Computed values

Formula & Symmetry & Functional & Electron effective mass [electron masses] \\
\hline
C$_{6}$H$_{6}$N$_{2}$O$_{2}$Te & P$\bar{1}$, No. 2 & rVV10 & 2.11 \\